Relaxed structures from a DFT study of As substituting for Si at the coincidence interface of Si-terminated NiSi2(111) with Si-terminated 3C-SiC(111)

They can include metastable forms and reference structures, such as a clean host or a free molecule. Learned potentials proposed many of the starting structures, and made any amorphous part.

A periodic cell (AsC52Ni36Si123), relaxed in r2SCAN with the first 53 atoms held:
212
Lattice="11.424 0 0 -5.712 9.8935 0 0 0 22.908" pbc="T T T"
Ni 3.898 2.085 0.01
Ni 7.672 2.325 0.01
Ni 5.577 5.473 0.01
Ni 0.246 2.235 0.47
Ni -3.891 8.561 0.47
Ni 3.656 8.981 0.47
Ni -1.801 5.4 0.63
Ni 1.938 5.625 0.63
Ni -0.126 8.751 0.63
Si 2.005 0.93 0.915
Si 9.618 1.262 0.915
Si 5.524 7.69 0.915
Si 5.745 1.11 0.989
Si 3.809 4.361 0.989
Si 7.593 4.412 0.989
Si 0.129 4.414 1.189
Si -1.945 7.572 1.189
Si 1.827 7.79 1.189
Si -5.708 9.89 19.834
Si 3.042 0.821 20.099
Si 6.178 1.5 20.095
Si 9.194 2.215 20.099
Si 0.776 2.957 20.073
Si 3.931 3.791 20.095
Si 7.038 4.592 20.095
Si -1.379 5.365 20.126
Si 1.758 6.009 20.126
Si 4.911 6.846 20.099
Si -3.531 7.741 20.073
Si -0.368 8.403 20.126
Si 2.766 9.079 20.073
C 9.785 0.465 20.57
C 1.231 1.185 20.57
C 6.131 8.233 20.57
C 4.431 2.074 20.747
C 7.415 2.792 20.747
C -1.005 3.548 20.674
C 2.133 4.172 20.678
C 5.301 5.017 20.747
C -3.157 5.958 20.678
C 0.004 6.592 20.711
C 3.144 7.24 20.674
C -2.128 8.987 20.674
C 1.035 9.646 20.678
Si -5.708 9.89 22.236
Si 5.716 3.294 22.285
Si -1.512 3.404 22.504
Si 1.989 3.573 22.499
Si -3.604 6.383 22.499
Si 3.522 6.873 22.504
Si -1.999 9.499 22.504
Si 1.626 9.821 22.499
Si 0.004 6.592 22.613
Si 3.829 2.179 2.427
Si 7.631 2.228 2.428
Si 5.688 5.495 2.427
Si 0.047 2.21 2.696
Si -3.821 8.758 2.695
Si 3.785 8.834 2.695
Si -1.86 5.477 2.822
Si 1.906 5.543 2.822
Si -0.032 8.773 2.821
Ni 5.735 1.143 3.328
Ni 3.836 4.361 3.334
Ni 7.575 4.395 3.335
Ni 1.997 1.105 3.378
Ni 9.478 1.183 3.379
Ni 5.668 7.618 3.38
Ni 0.04 4.392 3.578
Ni -1.926 7.67 3.564
Ni 1.898 7.73 3.565
Si 0.003 0.004 4.058
Si 5.714 3.299 4.078
Si 7.611 0.043 4.196
Si -1.904 3.328 4.209
Si 1.949 3.287 4.217
Si 3.788 6.579 4.205
Si 7.586 6.569 4.206
Si -1.876 9.887 4.194
Si 0.004 6.599 4.332
Si 1.927 1.121 5.739
Si 5.695 1.114 5.667
Si 9.505 1.126 5.739
Si 3.823 4.422 5.678
Si 7.635 4.392 5.679
Si 5.71 7.684 5.737
Si 0.037 4.393 5.873
Si -1.919 7.683 5.857
Si 1.902 7.726 5.858
Ni 0.003 0.014 6.321
Ni 5.721 3.313 6.357
Ni 7.542 0.011 6.529
Ni -1.872 3.334 6.548
Ni 3.775 6.612 6.542
Ni -1.891 9.867 6.518
Ni 1.962 3.364 6.569
Ni -3.773 6.542 6.553
Ni 0.005 6.607 6.677
Si 3.858 2.191 7.163
Si 7.61 2.234 7.153
Si 5.692 5.483 7.152
Si 0.055 2.124 7.335
Si -3.908 8.8 7.311
Si 3.859 8.884 7.317
Si -1.88 5.488 7.442
Si -0.028 8.798 7.447
Si 1.914 5.534 7.452
Si 5.715 3.343 8.685
Si -2.022 9.773 8.833
Si 7.569 0.051 8.851
Si -1.79 3.303 8.882
Si 2.002 3.368 8.918
Si 7.629 6.494 8.904
Si 3.759 6.71 8.879
Si 0.002 6.608 9.026
Ni 3.892 2.157 9.369
Ni 7.619 2.296 9.355
Ni 5.641 5.468 9.363
Ni 0.178 2.21 9.648
Ni -3.919 8.649 9.62
Ni 3.731 8.954 9.631
Ni -1.8 5.396 9.852
Ni 1.954 5.662 9.868
Ni -0.174 8.767 9.866
Si 0 0.009 10.321
Si 2.18 1.03 10.321
Si 9.451 1.383 10.322
Si 3.872 4.318 10.271
Si 7.508 4.401 10.271
Si 5.514 7.5 10.322
As 5.785 1.207 10.368
Si 0.185 4.33 10.462
Si -2.094 7.586 10.468
Si 1.883 7.921 10.456
Si -1.342 5.3 12.43
Si 1.794 6.061 12.422
Si -0.443 8.394 12.436
Si 2.99 0.819 12.587
Si 9.221 2.164 12.588
Si 0.79 3.119 12.572
Si 3.957 3.854 12.582
Si 7.079 4.544 12.585
Si 4.94 6.889 12.583
Si -3.394 7.64 12.582
Si 2.613 9.006 12.576
Si 6.123 1.49 12.682
Si -5.708 9.888 12.651
C 0.005 6.589 13.047
C 9.638 0.405 13.214
C 1.256 1.337 13.214
C 4.362 2.058 13.174
C 7.468 2.74 13.178
C -0.967 3.526 13.176
C 2.184 4.318 13.168
C 5.324 5.085 13.167
C -3.049 5.834 13.174
C 3.139 7.28 13.171
C 6.254 8.133 13.213
C -2.164 8.961 13.181
C 0.876 9.609 13.183
Si 0.004 6.589 14.999
Si 9.649 0.456 15.09
Si 1.294 1.303 15.09
Si 4.376 2.042 15.091
Si 7.473 2.766 15.093
Si -0.918 3.546 15.061
Si 2.184 4.319 15.069
Si 5.299 5.078 15.079
Si -3.053 5.837 15.073
Si 3.102 7.311 15.058
Si 6.204 8.116 15.089
Si -2.171 8.912 15.065
Si 0.88 9.61 15.085
C 4.846 0.265 15.696
C 7.902 0.983 15.697
C -0.48 1.778 15.655
C 2.621 2.555 15.695
C 5.716 3.294 15.688
C 8.775 4.056 15.695
C 0.416 4.82 15.656
C 3.527 5.558 15.689
C 6.623 6.34 15.693
C -1.734 7.119 15.658
C 1.332 7.829 15.66
C 4.413 8.576 15.654
C -3.922 9.416 15.656
Si -0.477 1.775 17.53
Si 4.415 8.582 17.53
Si -3.927 9.415 17.531
Si 4.84 0.261 17.594
Si 7.91 0.98 17.59
Si 2.615 2.551 17.588
Si 5.716 3.294 17.595
Si 8.781 4.053 17.593
Si 0.414 4.819 17.575
Si 3.527 5.567 17.589
Si 6.623 6.349 17.586
Si -1.736 7.123 17.576
Si 1.335 7.831 17.577
C -5.709 9.889 18.006
C 3.085 0.797 18.188
C 6.154 1.515 18.203
C 9.194 2.265 18.188
C 0.825 3.035 18.167
C 3.956 3.804 18.203
C 7.039 4.563 18.203
C -1.339 5.343 18.207
C 1.757 6.052 18.207
C 4.868 6.819 18.187
C -3.487 7.658 18.167
C -0.406 8.379 18.208
C 2.673 9.081 18.167

A periodic cell (AsC52Ni36Si123), relaxed in r2SCAN with the first 53 atoms held:
212
Lattice="11.424 0 0 -5.712 9.8935 0 0 0 22.908" pbc="T T T"
Ni 3.898 2.085 0.01
Ni 7.672 2.325 0.01
Ni 5.577 5.473 0.01
Ni 0.246 2.235 0.47
Ni -3.891 8.561 0.47
Ni 3.656 8.981 0.47
Ni -1.801 5.4 0.63
Ni 1.938 5.625 0.63
Ni -0.126 8.751 0.63
Si 2.005 0.93 0.915
Si 9.618 1.262 0.915
Si 5.524 7.69 0.915
Si 5.745 1.11 0.989
Si 3.809 4.361 0.989
Si 7.593 4.412 0.989
Si 0.129 4.414 1.189
Si -1.945 7.572 1.189
Si 1.827 7.79 1.189
Si -5.708 9.89 19.834
Si 3.042 0.821 20.099
Si 6.178 1.5 20.095
Si 9.194 2.215 20.099
Si 0.776 2.957 20.073
Si 3.931 3.791 20.095
Si 7.038 4.592 20.095
Si -1.379 5.365 20.126
Si 1.758 6.009 20.126
Si 4.911 6.846 20.099
Si -3.531 7.741 20.073
Si -0.368 8.403 20.126
Si 2.766 9.079 20.073
C 9.785 0.465 20.57
C 1.231 1.185 20.57
C 6.131 8.233 20.57
C 4.431 2.074 20.747
C 7.415 2.792 20.747
C -1.005 3.548 20.674
C 2.133 4.172 20.678
C 5.301 5.017 20.747
C -3.157 5.958 20.678
C 0.004 6.592 20.711
C 3.144 7.24 20.674
C -2.128 8.987 20.674
C 1.035 9.646 20.678
Si -5.708 9.89 22.236
Si 5.716 3.294 22.285
Si -1.512 3.404 22.504
Si 1.989 3.573 22.499
Si -3.604 6.383 22.499
Si 3.522 6.873 22.504
Si -1.999 9.499 22.504
Si 1.626 9.821 22.499
Si 0.004 6.592 22.613
Si 3.821 2.178 2.43
Si 7.622 2.228 2.425
Si 5.679 5.495 2.429
Si 0.032 2.208 2.695
Si -3.834 8.759 2.694
Si 3.774 8.836 2.693
Si -1.874 5.474 2.821
Si 1.898 5.542 2.823
Si -0.041 8.777 2.82
Ni 5.729 1.147 3.332
Ni 3.829 4.36 3.341
Ni 7.561 4.39 3.338
Ni 1.981 1.105 3.378
Ni 9.462 1.181 3.382
Ni 5.655 7.621 3.38
Ni 0.027 4.388 3.566
Ni -1.937 7.671 3.555
Ni 1.89 7.733 3.563
Si 11.41 0.005 4.063
Si 5.703 3.297 4.104
Si 7.598 0.043 4.212
Si -1.916 3.325 4.208
Si 1.935 3.286 4.213
Si 3.777 6.581 4.207
Si 7.571 6.569 4.188
Si -1.886 9.89 4.182
Si -0.007 6.598 4.314
Si 1.899 1.125 5.738
Si 5.682 1.116 5.675
Si 9.478 1.123 5.746
Si 3.808 4.42 5.686
Si 7.607 4.383 5.682
Si 5.688 7.691 5.737
Si -1.937 7.688 5.842
Si 0.013 4.389 5.859
Si 1.889 7.733 5.855
Ni 11.397 0.019 6.329
Ni 5.698 3.304 6.401
Ni -1.892 3.333 6.543
Ni 7.628 6.544 6.516
Ni 3.758 6.618 6.543
Ni -1.911 9.876 6.496
Ni 7.518 0.009 6.559
Ni 1.933 3.365 6.56
Ni -0.009 6.602 6.641
Si 3.821 2.19 7.165
Si 7.597 2.234 7.168
Si 5.674 5.487 7.156
Si 0.036 2.133 7.35
Si -3.918 8.807 7.284
Si 3.832 8.886 7.345
Si -1.904 5.495 7.415
Si 1.896 5.531 7.439
Si -0.061 8.786 7.439
Si 5.7 3.31 8.75
Si 7.555 6.513 8.841
Si -1.987 9.874 8.809
Si 7.488 0.044 8.91
Si -1.819 3.293 8.877
Si 1.969 3.375 8.918
Si 3.738 6.709 8.882
Si 0.007 6.583 8.976
Ni 3.862 2.183 9.373
Ni 7.598 2.276 9.373
Ni 5.62 5.473 9.364
Ni -3.937 8.697 9.552
Ni 0.146 2.231 9.673
Ni 3.683 8.946 9.668
Ni -1.849 5.384 9.785
Ni -0.199 8.769 9.848
Ni 1.941 5.642 9.854
Si 11.407 0.013 10.317
Si 2.162 1.046 10.322
Si 5.736 1.198 10.279
Si 9.424 1.376 10.332
Si 3.86 4.32 10.278
Si 7.48 4.399 10.262
Si 5.499 7.513 10.317
Si 0.138 4.364 10.475
As -2.174 7.562 10.531
Si 1.825 7.892 10.473
Si 1.798 6.067 12.42
Si -1.307 5.273 12.46
Si -0.401 8.413 12.452
Si 2.994 0.826 12.581
Si 6.117 1.492 12.586
Si 9.217 2.163 12.593
Si 0.793 3.107 12.57
Si 3.957 3.851 12.583
Si 7.083 4.535 12.582
Si 4.944 6.884 12.582
Si 2.627 9.01 12.571
Si -5.703 9.89 12.648
Si -3.4 7.629 12.668
C 0.012 6.594 13.051
C 9.648 0.405 13.22
C 1.262 1.332 13.219
C 4.363 2.058 13.168
C 7.466 2.737 13.17
C -0.958 3.511 13.191
C 2.183 4.319 13.163
C 5.33 5.083 13.167
C -3.033 5.822 13.176
C 3.148 7.282 13.17
C 6.255 8.13 13.221
C -2.15 8.958 13.178
C 0.895 9.622 13.181
Si 0.01 6.592 15.005
Si 9.655 0.457 15.093
Si 1.3 1.302 15.092
Si 4.383 2.042 15.079
Si 7.472 2.761 15.082
Si -0.913 3.539 15.071
Si 2.187 4.317 15.066
Si 5.302 5.075 15.078
Si -3.044 5.828 15.083
Si 3.106 7.311 15.056
Si 6.205 8.116 15.1
Si -2.16 8.914 15.07
Si 0.889 9.619 15.077
C 4.854 0.267 15.693
C 7.908 0.985 15.697
C -0.474 1.774 15.661
C 2.626 2.554 15.693
C 5.719 3.293 15.686
C 8.779 4.05 15.697
C 0.42 4.82 15.659
C 3.53 5.558 15.687
C 6.629 6.338 15.694
C -1.73 7.118 15.661
C 1.337 7.833 15.659
C 4.416 8.576 15.657
C -3.916 9.414 15.657
Si -0.473 1.773 17.534
Si 4.416 8.582 17.532
Si -3.923 9.415 17.533
Si 4.844 0.262 17.592
Si 7.912 0.981 17.589
Si 2.618 2.551 17.586
Si 5.718 3.293 17.592
Si 8.783 4.05 17.594
Si 0.417 4.819 17.576
Si 3.528 5.567 17.588
Si 6.625 6.347 17.588
Si -1.733 7.122 17.578
Si 1.338 7.832 17.576
C -5.706 9.887 18.008
C 3.088 0.797 18.187
C 6.156 1.515 18.203
C 9.196 2.264 18.19
C 0.828 3.035 18.168
C 3.958 3.804 18.202
C 7.04 4.561 18.203
C -1.337 5.342 18.208
C 1.759 6.053 18.207
C 4.87 6.818 18.187
C -3.485 7.657 18.168
C -0.403 8.38 18.208
C 2.675 9.081 18.168

A periodic cell (AsC52Ni36Si123), relaxed in r2SCAN with the first 53 atoms held:
212
Lattice="11.424 0 0 -5.712 9.8935 0 0 0 22.908" pbc="T T T"
Ni 3.898 2.085 0.01
Ni 7.672 2.325 0.01
Ni 5.577 5.473 0.01
Ni 0.246 2.235 0.47
Ni -3.891 8.561 0.47
Ni 3.656 8.981 0.47
Ni -1.801 5.4 0.63
Ni 1.938 5.625 0.63
Ni -0.126 8.751 0.63
Si 2.005 0.93 0.915
Si 9.618 1.262 0.915
Si 5.524 7.69 0.915
Si 5.745 1.11 0.989
Si 3.809 4.361 0.989
Si 7.593 4.412 0.989
Si 0.129 4.414 1.189
Si -1.945 7.572 1.189
Si 1.827 7.79 1.189
Si -5.708 9.89 19.834
Si 3.042 0.821 20.099
Si 6.178 1.5 20.095
Si 9.194 2.215 20.099
Si 0.776 2.957 20.073
Si 3.931 3.791 20.095
Si 7.038 4.592 20.095
Si -1.379 5.365 20.126
Si 1.758 6.009 20.126
Si 4.911 6.846 20.099
Si -3.531 7.741 20.073
Si -0.368 8.403 20.126
Si 2.766 9.079 20.073
C 9.785 0.465 20.57
C 1.231 1.185 20.57
C 6.131 8.233 20.57
C 4.431 2.074 20.747
C 7.415 2.792 20.747
C -1.005 3.548 20.674
C 2.133 4.172 20.678
C 5.301 5.017 20.747
C -3.157 5.958 20.678
C 0.004 6.592 20.711
C 3.144 7.24 20.674
C -2.128 8.987 20.674
C 1.035 9.646 20.678
Si -5.708 9.89 22.236
Si 5.716 3.294 22.285
Si -1.512 3.404 22.504
Si 1.989 3.573 22.499
Si -3.604 6.383 22.499
Si 3.522 6.873 22.504
Si -1.999 9.499 22.504
Si 1.626 9.821 22.499
Si 0.004 6.592 22.613
Si 3.829 2.173 2.428
Si 7.63 2.223 2.429
Si 5.689 5.489 2.426
Si 0.043 2.201 2.694
Si -3.823 8.749 2.694
Si 3.786 8.825 2.695
Si -1.867 5.473 2.822
Si 1.908 5.536 2.822
Si -0.034 8.77 2.822
Ni 5.734 1.139 3.337
Ni 3.842 4.354 3.332
Ni 7.572 4.387 3.341
Ni 1.995 1.096 3.375
Ni 9.475 1.173 3.381
Ni 5.671 7.608 3.384
Ni 0.033 4.385 3.559
Ni -1.929 7.666 3.567
Ni 1.898 7.724 3.565
Si 5.715 3.293 4.099
Si 5.711 9.886 4.058
Si 7.609 0.036 4.208
Si -1.906 3.318 4.206
Si 1.947 3.282 4.193
Si 3.79 6.573 4.204
Si 7.587 6.56 4.215
Si -1.877 9.88 4.198
Si 0.001 6.591 4.324
Si 1.927 1.101 5.729
Si 5.694 1.103 5.683
Si 9.505 1.103 5.743
Si 3.829 4.411 5.674
Si 7.629 4.372 5.686
Si 5.716 7.663 5.745
Si 0.026 4.383 5.851
Si -1.923 7.669 5.861
Si 1.904 7.722 5.858
Ni 5.714 9.882 6.318
Ni 5.716 3.297 6.394
Ni -1.868 3.314 6.541
Ni 1.949 3.357 6.517
Ni 3.776 6.601 6.537
Ni -1.891 9.848 6.528
Ni 7.542 0.003 6.552
Ni -3.765 6.52 6.564
Ni 0.004 6.586 6.662
Si 3.833 2.18 7.146
Si 7.614 2.225 7.162
Si 5.689 5.473 7.164
Si 0.06 2.104 7.309
Si -3.904 8.789 7.326
Si 3.851 8.868 7.332
Si 1.911 5.527 7.429
Si -0.024 8.769 7.438
Si -1.87 5.464 7.452
Si 5.724 3.296 8.744
Si -1.955 9.796 8.843
Si 7.5 0.03 8.906
Si -1.784 3.272 8.876
Si 1.989 3.417 8.852
Si 7.64 6.477 8.911
Si 3.761 6.683 8.872
Si -0.005 6.595 9.018
Ni 3.886 2.179 9.342
Ni 7.625 2.266 9.369
Ni 5.651 5.454 9.371
Ni 0.18 2.169 9.601
Ni -3.903 8.632 9.633
Ni 3.688 8.914 9.646
Ni 1.947 5.649 9.848
Ni -1.777 5.35 9.874
Ni -0.188 8.763 9.87
Si 5.757 1.206 10.274
Si 9.441 1.357 10.326
Si 3.869 4.311 10.276
Si 7.513 4.376 10.278
Si 5.504 7.477 10.328
Si 5.667 9.854 10.303
As 2.222 1.009 10.401
Si 0.212 4.273 10.46
Si -2.082 7.542 10.467
Si 1.847 7.886 10.465
Si -1.351 5.307 12.425
Si 1.793 6.075 12.429
Si -0.426 8.404 12.422
Si 6.121 1.489 12.583
Si 9.22 2.17 12.588
Si 0.796 3.137 12.584
Si 3.95 3.858 12.586
Si 7.079 4.539 12.587
Si 4.941 6.886 12.59
Si -3.392 7.635 12.581
Si 2.619 9.01 12.571
Si 5.715 9.886 12.643
Si 3.009 0.814 12.682
C 0.002 6.592 13.045
C 9.643 0.41 13.214
C 1.26 1.339 13.216
C 4.365 2.062 13.175
C 7.465 2.737 13.17
C -0.965 3.532 13.176
C 2.186 4.331 13.179
C 5.324 5.083 13.171
C -3.052 5.834 13.178
C 3.144 7.286 13.173
C 6.256 8.132 13.213
C -2.157 8.955 13.184
C 0.883 9.616 13.17
Si 0.005 6.591 14.998
Si 9.65 0.459 15.089
Si 1.291 1.306 15.097
Si 4.384 2.044 15.092
Si 7.471 2.762 15.081
Si -0.92 3.551 15.061
Si 2.187 4.325 15.075
Si 5.299 5.079 15.082
Si -3.054 5.835 15.075
Si 3.102 7.315 15.059
Si 6.205 8.117 15.09
Si -2.167 8.908 15.073
Si 0.883 9.617 15.07
C 4.85 0.265 15.693
C 7.904 0.985 15.693
C -0.481 1.781 15.655
C 2.623 2.557 15.695
C 5.718 3.295 15.688
C 8.773 4.055 15.694
C 0.416 4.823 15.658
C 3.529 5.563 15.693
C 6.623 6.342 15.695
C -1.734 7.118 15.661
C 1.332 7.833 15.656
C 4.415 8.579 15.654
C -3.92 9.417 15.657
Si -0.477 1.777 17.532
Si 4.415 8.584 17.53
Si -3.926 9.416 17.532
Si 4.843 0.261 17.592
Si 7.91 0.981 17.586
Si 2.616 2.553 17.589
Si 5.717 3.295 17.594
Si 8.78 4.052 17.591
Si 0.414 4.82 17.575
Si 3.527 5.57 17.591
Si 6.623 6.35 17.587
Si -1.735 7.122 17.578
Si 1.335 7.833 17.574
C -5.708 9.89 18.006
C 3.087 0.797 18.188
C 6.154 1.515 18.203
C 9.193 2.265 18.188
C 0.825 3.036 18.167
C 3.957 3.806 18.203
C 7.039 4.563 18.203
C -1.339 5.343 18.208
C 1.757 6.053 18.207
C 4.869 6.821 18.188
C -3.486 7.659 18.168
C -0.406 8.38 18.208
C 2.673 9.082 18.167

A periodic cell (AsC52Ni36Si123), relaxed in r2SCAN with the first 53 atoms held:
212
Lattice="11.424 0 0 -5.712 9.8935 0 0 0 22.908" pbc="T T T"
Ni 3.898 2.085 0.01
Ni 7.672 2.325 0.01
Ni 5.577 5.473 0.01
Ni 0.246 2.235 0.47
Ni -3.891 8.561 0.47
Ni 3.656 8.981 0.47
Ni -1.801 5.4 0.63
Ni 1.938 5.625 0.63
Ni -0.126 8.751 0.63
Si 2.005 0.93 0.915
Si 9.618 1.262 0.915
Si 5.524 7.69 0.915
Si 5.745 1.11 0.989
Si 3.809 4.361 0.989
Si 7.593 4.412 0.989
Si 0.129 4.414 1.189
Si -1.945 7.572 1.189
Si 1.827 7.79 1.189
Si -5.708 9.89 19.834
Si 3.042 0.821 20.099
Si 6.178 1.5 20.095
Si 9.194 2.215 20.099
Si 0.776 2.957 20.073
Si 3.931 3.791 20.095
Si 7.038 4.592 20.095
Si -1.379 5.365 20.126
Si 1.758 6.009 20.126
Si 4.911 6.846 20.099
Si -3.531 7.741 20.073
Si -0.368 8.403 20.126
Si 2.766 9.079 20.073
C 9.785 0.465 20.57
C 1.231 1.185 20.57
C 6.131 8.233 20.57
C 4.431 2.074 20.747
C 7.415 2.792 20.747
C -1.005 3.548 20.674
C 2.133 4.172 20.678
C 5.301 5.017 20.747
C -3.157 5.958 20.678
C 0.004 6.592 20.711
C 3.144 7.24 20.674
C -2.128 8.987 20.674
C 1.035 9.646 20.678
Si -5.708 9.89 22.236
Si 5.716 3.294 22.285
Si -1.512 3.404 22.504
Si 1.989 3.573 22.499
Si -3.604 6.383 22.499
Si 3.522 6.873 22.504
Si -1.999 9.499 22.504
Si 1.626 9.821 22.499
Si 0.004 6.592 22.613
Si 3.828 2.172 2.429
Si 7.631 2.222 2.43
Si 5.686 5.49 2.428
Si 0.046 2.2 2.695
Si -3.824 8.751 2.695
Si 3.785 8.826 2.695
Si -1.863 5.473 2.821
Si 1.905 5.536 2.821
Si -0.033 8.767 2.821
Ni 5.734 1.133 3.334
Ni 3.834 4.354 3.334
Ni 7.573 4.39 3.334
Ni 1.995 1.095 3.383
Ni 9.478 1.172 3.384
Ni 5.668 7.613 3.384
Ni 0.036 4.383 3.565
Ni -1.928 7.665 3.564
Ni 1.897 7.724 3.567
Si 5.714 3.291 4.077
Si 5.713 9.888 4.072
Si 7.611 0.034 4.207
Si -1.906 3.319 4.202
Si 1.944 3.278 4.206
Si 3.789 6.574 4.203
Si 7.585 6.564 4.206
Si -1.878 9.878 4.202
Si 0.001 6.59 4.323
Si 1.926 1.104 5.742
Si 5.697 1.096 5.676
Si 9.507 1.109 5.743
Si 3.82 4.412 5.676
Si 7.63 4.379 5.676
Si 5.713 7.674 5.743
Si 0.03 4.385 5.857
Si -1.921 7.675 5.857
Si 1.903 7.72 5.859
Ni -5.709 9.891 6.343
Ni 5.716 3.296 6.358
Ni -1.872 3.323 6.536
Ni 1.948 3.355 6.549
Ni -3.771 6.53 6.55
Ni 3.775 6.604 6.538
Ni -1.891 9.853 6.537
Ni 7.548 0.001 6.55
Ni 0.004 6.593 6.66
Si 3.846 2.187 7.14
Si 7.61 2.229 7.14
Si 5.692 5.468 7.139
Si 0.052 2.123 7.332
Si -3.893 8.786 7.332
Si 3.849 8.869 7.335
Si -1.877 5.477 7.433
Si 1.91 5.519 7.431
Si -0.022 8.778 7.433
Si 5.714 3.295 8.704
Si 7.519 0.04 8.9
Si -1.791 3.286 8.868
Si 1.993 3.356 8.898
Si 7.632 6.486 8.899
Si 3.762 6.693 8.87
Si -1.963 9.798 8.868
Si 0.004 6.592 9.008
Ni 3.898 2.162 9.34
Ni 7.603 2.289 9.339
Ni 5.642 5.434 9.339
Ni 0.171 2.208 9.657
Ni -3.878 8.636 9.658
Ni 3.709 8.931 9.664
Ni -1.806 5.38 9.844
Ni 1.957 5.627 9.839
Ni -0.143 8.765 9.844
Si 2.256 1.081 10.346
Si 5.764 1.206 10.272
Si 9.358 1.406 10.347
Si 3.882 4.295 10.27
Si 7.498 4.382 10.271
Si 5.527 7.396 10.347
As -5.71 9.889 10.36
Si 0.181 4.324 10.464
Si -2.05 7.572 10.464
Si 1.873 7.874 10.466
Si -1.342 5.306 12.426
Si 1.791 6.072 12.427
Si -0.435 8.402 12.425
Si 3.001 0.825 12.605
Si 6.114 1.49 12.584
Si 9.214 2.177 12.605
Si 0.788 3.128 12.57
Si 3.955 3.853 12.584
Si 7.081 4.541 12.585
Si 4.937 6.882 12.605
Si -3.387 7.647 12.57
Si 2.616 9.003 12.568
Si -5.707 9.89 12.718
C 0.004 6.593 13.047
C 9.644 0.409 13.217
C 1.255 1.338 13.216
C 4.363 2.063 13.174
C 7.46 2.739 13.174
C -0.967 3.531 13.179
C 2.183 4.324 13.168
C 5.326 5.083 13.174
C -3.05 5.841 13.169
C 3.143 7.282 13.179
C 6.253 8.137 13.216
C -2.16 8.965 13.179
C 0.882 9.614 13.167
Si 0.004 6.592 14.998
Si 9.648 0.46 15.099
Si 1.296 1.308 15.099
Si 4.382 2.042 15.083
Si 7.468 2.765 15.084
Si -0.919 3.551 15.063
Si 2.185 4.322 15.069
Si 5.299 5.076 15.084
Si -3.052 5.84 15.069
Si 3.101 7.313 15.063
Si 6.206 8.117 15.099
Si -2.167 8.913 15.063
Si 0.882 9.616 15.068
C 4.849 0.266 15.691
C 7.902 0.985 15.693
C -0.48 1.781 15.658
C 2.624 2.557 15.693
C 5.716 3.295 15.69
C 8.773 4.058 15.691
C 0.416 4.822 15.657
C 3.528 5.56 15.691
C 6.624 6.342 15.693
C -1.734 7.121 15.658
C 1.332 7.834 15.657
C 4.414 8.579 15.658
C -3.92 9.418 15.657
Si -0.476 1.777 17.533
Si 4.415 8.584 17.533
Si -3.925 9.416 17.533
Si 4.842 0.261 17.59
Si 7.909 0.981 17.588
Si 2.616 2.552 17.588
Si 5.716 3.295 17.594
Si 8.78 4.054 17.59
Si 0.414 4.82 17.575
Si 3.526 5.568 17.59
Si 6.623 6.35 17.588
Si -1.735 7.124 17.575
Si 1.334 7.833 17.575
C -5.708 9.89 18.007
C 3.087 0.798 18.187
C 6.154 1.515 18.203
C 9.193 2.266 18.187
C 0.826 3.037 18.167
C 3.956 3.805 18.203
C 7.038 4.564 18.203
C -1.339 5.344 18.207
C 1.757 6.054 18.207
C 4.868 6.82 18.187
C -3.486 7.659 18.167
C -0.406 8.38 18.207
C 2.673 9.082 18.167
